In-Ga-Zn oxide (amorphous, 1:3:6 metal atomic ratio), O atom (bonded to 1 Ga and 3 Zn; 3.99 Å from the defect) at interstitial H (charge -1; as a hydroxyl; nearest metals Ga at 2.3 Å, Zn at 2.4 Å, Zn at 2.5 Å, Zn at 2.6 Å and Zn at 2.6 Å)
functional: r²SCAN
remark: such values missed their lab check; a learned potential made the glass; metals trap two of the electrons, and in HSE06 such forms are almost never as stable as charge +1; includes a lasting rearrangement of the glass
NQCC C_Q for ¹⁷O: -2.20 MHz
quadrupolar asymmetry: 0.88

In-Ga-Zn oxide (amorphous, 1:1:2 metal atomic ratio), O atom (bonded to 2 In, 1 Ga and 1 Zn; 3.72 Å from the defect) at an O vacancy (charge 0; the missing O was bonded to 1 In, 1 Ga and 2 Zn; nearest metals Zn at 1.8 Å, Ga at 2.1 Å, In at 2.5 Å, Zn at 2.6 Å and Zn at 2.9 Å)
functional: HSE06 on r2SCAN geometries
remark: such values missed their lab check; a learned potential made the glass; the sign means little, as η is near 1
NQCC C_Q for ¹⁷O: -2.74 MHz